## CoNi<sub>2</sub>TeO<sub>6</sub> (space group R3), +4.5% [11-20]/[0001] shear strain
PBEsol results
max. atomic spin moment m<sub>s</sub>: 2.484 μ_B

## BaVI6O18 (space group P1)
PBE+U results
max. atomic spin moment m<sub>s</sub>: 1.010 μ_B